DFT (PBE) run on TaInSr2O6 in C2/m, +1% biaxial strain parallel to (100) finished: energy relative to the unstrained cell = 2.271 meV/atom, mean in-plane stress, positive in tension = 2.736 GPa
PET-OMat-S+D3(BJ) (machine-learned potential) run on ordered W0.5Mo0.5SSe in P-6m2, (0001) biaxial strain, ε∥ = +3%, ε⊥ = 0 finished: energy relative to the unstrained cell = 25.36 meV/atom, mean in-plane stress, positive in tension = 6.880 GPa